DFT results

When a free pair of neutral phosphorus and antimony atoms (lowest electronic state found) is calculated with scalar-relativistic r2SCAN, the HOMO eigenvalue at an interatomic distance of 0.25 Å is -6.02 eV, the HOMO eigenvalue at an interatomic distance of 0.3 Å is -7.44 eV, the HOMO eigenvalue at an interatomic distance of 0.35 Å is -3.09 eV, the HOMO eigenvalue at an interatomic distance of 0.45 Å is -2.03 eV, the HOMO eigenvalue at an interatomic distance of 0.5 Å is -1.72 eV and the HOMO eigenvalue at an interatomic distance of 0.6 Å is -3.23 eV.